DFT results

rhombohedral Ge<sub>7</sub>S<sub>2</sub>SeTe<sub>4</sub> (#160)
functional: DFT (LDA)
theoretical bandgap: 0.2 eV

hexagonal TaRhPt (#194), in the TaRhCo lattice
functional: WC
average DOS within approximately ±0.2 eV of the Fermi level: 0.491 states/eV per atom

tetragonal RhAl (#99)
functional: HSEsol+SOC
theoretical bandgap: 0.0 eV

monoclinic NbMo<sub>3</sub>Pd<sub>8</sub> (#12)
functional: DFT-HSE06
theoretical bandgap: 0.0 eV

monoclinic NaTlFe<sub>2</sub>Te<sub>4</sub> (#5)
functional: DFT-HSE06
maximum local spin moment: 3.376 μB

Ag2HgSiTe4 (I-42m)
functional: WC
theoretical bandgap: 0.0 eV

AgGaTe2 (P3m1), on the lattice of InGaTe2
functional: revTPSS
average DOS within approximately ±0.2 eV of the Fermi level: 0.738 states/eV per atom

trigonal Sr<sub>2</sub>LaFeRu<sub>2</sub>O<sub>9</sub> (#164)
functional: DFT-PBEsol
stiffness matrix element C13: 135.5 GPa
stiffness matrix element C33: 276.2 GPa
stiffness matrix element C44: 91.41 GPa
maximum phonon frequency at Γ (simulation cell): 722.1 cm^-1
maximum local spin moment: 3.597 μB
isotropic Poisson ratio (VRH): 0.304

monoclinic CsNaPdO<sub>2</sub> (#12)
functional: DFT-HSE06
lowest zone-center optical phonon frequency (negative if imaginary): -56.92 cm^-1

tetragonal NiAu<sub>3</sub> (#123), -4.5% (001) biaxial strain
functional: EAM (force field)
remark: without LO-TO splitting
highest optical phonon frequency at Γ: 196 cm^-1

cubic KAgGeCl<sub>6</sub> (#216)
functional: vdW-DF
V/N: 26 Å^3/atom

In2AlPSb2 (P3m1)
functional: DFT-r2SCAN
remark: without LO-TO splitting
highest optical phonon frequency at Γ: 412 cm^-1

tetragonal LuScZnIn (#139), -3% (110) biaxial strain
functional: DFT-r2SCAN
lowest zone-center optical phonon frequency (negative if imaginary): 64.02 cm^-1

hexagonal Y<sub>2</sub>ZrAl<sub>6</sub> (#191)
functional: PBEsol+SOC
average DOS within approximately ±0.2 eV of the Fermi level: 0.329 states/eV per atom

monoclinic KAgB<sub>2</sub>O<sub>4</sub> (#8)
functional: DFT (LDA)
remark: doubtful: it includes the strain energy of another functional's geometry
ΔH<sub>f</sub>: -2.0 eV atom⁻¹

tetragonal Ca<sub>4</sub>PbTe<sub>5</sub> (#139), P = 2 GPa
functional: DFT-PBEsol
remark: without LO-TO splitting
highest optical phonon frequency at Γ: 197 cm^-1

tetragonal Al<sub>2</sub>TeSe<sub>4</sub> (#87)
functional: PET-MAD-S 1.6 (machine-learned potential)
remark: without LO-TO splitting
highest optical phonon frequency at Γ: 419 cm^-1

tetragonal TaSn (#139)
functional: DFT-r2SCAN
cell length a: 3.447 Å
unit-cell edge length c: 15.09 Å
density: 11.10 g/cm3
⟨d<sub>NN</sub>⟩: 2.863 Å
mean separation ⟨d⟩ between tantalum and its 13 closest neighbors: 3.063 Å

tetragonal Mg<sub>2</sub>Hg<sub>3</sub>O<sub>5</sub> (#139)
functional: DFT-PBEsol
V/N: 13 Å^3/atom

orthorhombic Mg<sub>2</sub>HgO<sub>3</sub> (#47)
functional: DFT-r2SCAN
ΔH<sub>f</sub>: -1.9 eV atom⁻¹

orthorhombic Cs<sub>2</sub>Se (#43)
functional: DFT-r2SCAN
remark: without LO-TO splitting
highest optical phonon frequency at Γ: 99 cm^-1

orthorhombic CrNbC<sub>2</sub> (#25)
functional: DFT-PBEsol
V/N: 10 Å^3/atom

Hg5ZnS5Te (Cm)
functional: DFT-r2SCAN
d<sub>avg</sub> (Hg site to first-shell neighbours): 2.939 Å

tetragonal Ti<sub>2</sub>Pt<sub>2</sub>SnSi (#115)
functional: DFT-r2SCAN
theoretical smallest direct gap: 0.991 eV

orthorhombic GeZr<sub>3</sub>C<sub>3</sub>Sn (#38)
functional: DFT-HSE06
V/N: 19 Å^3/atom

triclinic CaMg<sub>3</sub>Ta<sub>2</sub>N<sub>6</sub> (#1)
functional: DFT-HSE06
theoretical bandgap: 4.1 eV

tetragonal Zn<sub>5</sub>S<sub>4</sub>Te (#119)
functional: DFT-PBEsol
V/N: 21 Å^3/atom

V7Ru (Im-3m)
functional: DFT-HSE06
theoretical bandgap: 0.0 eV

monoclinic Na<sub>2</sub>CdGeTe<sub>2</sub>Se<sub>2</sub> (#5)
functional: LAK
remark: doubtful: it includes the strain energy of another functional's geometry
ΔH<sub>f</sub>: -0.7 eV atom⁻¹

orthorhombic NaKAuAs (#40)
functional: DFT-HSE06
V/N: 27 Å^3/atom

orthorhombic Sn<sub>5</sub>Ge<sub>4</sub>Si (#44)
functional: GFN1-xTB (tight binding)
V/N: 28 Å^3/atom

Nb2B (R3m), on the lattice of Zr2B
functional: DFT-HSE06
theoretical bandgap: 0.0 eV